Compound	Symmetry	Case	Functional	Remark	Surface energy [J/m^2]	expt.
Rh2MgSi	No. 63	(001) face, 14.0-Å-thick slab	r2SCAN+rVV10	doubtful: it includes the strain energy of another functional's geometry	2.3	-
BaFeRhAs2	I-4m2	(100) surface, 4.0 Å film	HSE06 hybrid DFT	doubtful: it includes the strain energy of another functional's geometry	0.4	-
cadmium metagermanate	No. 15	(001) face, 10.5-Å-thick slab	r2SCAN meta-GGA	-	0.9	-
Pb4MgS4Se	No. 44	(100) face, 6.1-Å-thick slab	r2SCAN meta-GGA	-	0.7	-
TaNbN	P21/m	(010) surface, 9.3 Å film	optB88-vdW	-	2.9	-
tantalum	No. 194	(0001) face, 5.0-Å-thick slab	DFT (PBEsol)	-	3.6	Ta (bcc, Im-3m): mean surface energy = 2.9 J/m² (best value, extrapolated to 0 K)
Ga3Ta5	No. 140	(100) face, 10.2-Å-thick slab	r2SCAN+SOC	doubtful: it includes the strain energy of another functional's geometry	2.8	-
Sc5YP6	No. 12	(010) face, 16.9-Å-thick slab	vdW-DF	doubtful: it includes the strain energy of another functional's geometry	1.6	-